{"compound": "amorphous In-Zn-O with In:Zn = 5:1", "system": "In atom (bonded to 6 O; 3.13 Å from the defect) at an O vacancy (charge +2; the missing O was bonded to 4 In; nearest metals In at 2.1 Å, In at 2.4 Å, In at 2.6 Å, In at 3.1 Å and In at 3.1 Å)", "method": "r²SCAN", "remark": "such values missed their lab check, which had only other elements; a learned potential made the glass", "¹¹⁵In quadrupolar coupling constant C_Q [MHz]": 212, "EFG asymmetry parameter η": 0.56}
{"compound": "amorphous indium gallium zinc oxide with an atomic ratio of In:Ga:Zn = 3:1:1", "system": "In atom (bonded to 5 O at 2.09 to 2.16 Å), quenched, defect-free, sample ID 8", "method": "LAK on r2SCAN geometries", "remark": "such values missed their lab check, which had only other elements; a learned potential made the glass", "¹¹⁵In quadrupolar coupling constant C_Q [MHz]": 232}